formula & space group & case & functional & lowest q = 0 optical phonon frequency ν$_{opt}$ (minus sign if imaginary) [cm⁻¹] \\
\hline
InGaPAs & Pmm2, #25 & +1% (100) biaxial strain & PET-MAD-S 1.6+D3(BJ) (machine-learned potential) & 75.04 \\